Computed values

| Crystal | Symmetry | System | Theory | Remark | Result | measured |
|---|---|---|---|---|---|---|
| HfPtSe2Te2 | P3m1 | - | r2SCAN+D3(BJ) | - | formation energy per atom -0.83 eV atom⁻¹ | - |
| Mg2Zn5O7 | Imm2 | Imm2 order with 29% unlike pairs | HSE06 | - | cell parameter a 3.238 angstrom; unit cell dimension b 22.62 angstrom; lattice parameter c 4.576 angstrom; crystal density 4.831 g cm⁻³; mean nearest-neighbor separation 1.977 angstrom | - |
| rhombohedral Lu6MoO12 | - | [0001] axis strained uniaxially by -2% | PET-OMat-S+D3(BJ) (machine-learned potential) | - | atomic volume 12.4 A^3/atom | - |
| CrMoIr2 | P2/m | - | LDA (VWN) | - | density of states N(E) averaged over approximately EF ± 0.2 eV 0.797 states/eV per atom | - |
| Cd3Zn2Se4Te | Imm2 | - | LDA | - | calculated smallest valence-to-conduction band gap at the same k-point 0.275 eV | - |
| HfSnO4 | Pmn21 | +1% uniaxial strain along [001] | r²SCAN | - | cell parameter a 3.200 angstrom; unit cell dimension b 9.530 angstrom; lattice parameter c 4.844 angstrom; crystal density 8.121 g cm⁻³; mean nearest-neighbor separation 2.070 angstrom; d_min(O–first shell) 2.065 angstrom | - |
| ordered Sc0.8In0.2N | I4/m | - | LAK | - | calculated smallest valence-to-conduction band gap at the same k-point 2.022 eV | - |
| Ba6Bi3O2 | I4/mmm | - | r²SCAN | - | density of states N(E) averaged over approximately EF ± 0.4 eV 0.688 states/eV per atom; polycrystalline shear modulus in the Voigt-Reuss-Hill approximation 14.06 GPa; Hill Young's modulus EH 36.83 GPa; elastic tensor component C11 45.59 GPa; elastic tensor component C12 30.12 GPa; elastic tensor component C13 20.85 GPa | - |
| Cs2RhCl2Br4 | I4/mmm | - | BLYP | - | density of states N(E) averaged over approximately EF ± 0.2 eV 1.057 states/eV per atom; spin polarization ratio near the Fermi energy -46.26 %; largest atomic spin magnetic moment 0.385 μ_B | - |
| HfPtO4 | Cmmm | P2/m symmetry prior to optimization | rev-vdW-DF2 | - | calculated bandgap energy 0.53 eV | - |
| CrZn3Se4 | P-43m | ferromagnetic (001) planes stacked antiferromagnetically | r2SCAN-L | doubtful: it includes the strain energy of another functional's geometry | ΔE vs. ferromagnetic start 50.71 meV per Cr atom | - |
| Ca6SO2Br6 | P-31m | - | HSE06+D3(BJ) | without LO-TO splitting | maximum zone-center phonon frequency (no LO-TO splitting) 348 cm-1 | - |
| SnBiTe3 | P21/m | - | rev-vdW-DF2 | - | formation energy per atom -0.21 eV atom⁻¹ | - |
| PtCuGaAl | F-43m | - | RPA@r2SCAN | - | formation energy per atom -0.50 eV atom⁻¹ | - |
| Zr2Ni4ZnAl | P-3m1 | - | SevenNet-0 (machine-learned potential) | - | polycrystalline shear modulus in the Voigt-Reuss-Hill approximation 35.96 GPa; Hill Young's modulus EH 100.0 GPa; elastic tensor component C11 194.8 GPa; elastic tensor component C12 131.1 GPa; elastic tensor component C13 122.2 GPa; elastic tensor component C33 231.8 GPa | - |
| α-tungsten trioxide | P4/nmm | +6.75% shear, axes [100] and [001] | r2SCAN50 | - | calculated bandgap energy 4.72 eV | unstrained WO3 (P21/c): band gap = 2.6 eV |